First-principles data

According to HSE06, NaLiN6 (space group P2/m) has a calculated energy band gap of 5.16 eV. At the HSE06 level, the (11-20) surface of AcTlSe2 (space group R-3m) (6.8 Å film) shows a calculated energy band gap of 1.49 eV. According to evGW0@PBEsol, YAl2InN4 (space group P2/m) has a calculated energy band gap of 2.37 eV. According to GGA-PBEsol, a (001)-oriented surface of SrMg2Rh (space group Cmcm) (8.0 Å film) has a calculated energy band gap of 0.00 eV.